Calculated properties

| formula | symmetry | method | remark | net magnetic moment [μB per atom] |
|---|---|---|---|---|
| NiB3 | C2/m | r²SCAN | - | 0.0 |
| YCa2P | Immm | r²SCAN | - | 0.1 |
| Sr2MgO6S | Pmma | r²SCAN | - | 0.0 |
| ordered CdTe0.8Se0.2 | P3m1 | r²SCAN+rVV10 | - | 0.0 |
| CoMnLuSi2 | P4/nmm | r²SCAN | the magnetic order is undecided | 0.4 |
| Ba2SiB2F14 | R3 | r²SCAN | - | 0.0 |
| Ru3Sr5 | Pmmm | r²SCAN | - | 0.0 |
| ScWP | Pnma | r²SCAN | - | 0.0 |